DFT results

bare CoO(100), ligand transfer O* + SF4 → O-SF3* + F*, which hands F to a top Co atom (originally bonded to 5 O), 1.42 nm² cell / r²SCAN+rVV10 / F-Co separation at the saddle point (bond formed in the reaction) 1.86 Å / S-O separation at the saddle point (bond formed in the reaction) 1.64 Å / sulfur-fluorine distance in the transition-state geometry, for the bond that breaks 2.35 Å / lower limit of the imaginary vibrational frequency at the transition state 153 cm⁻¹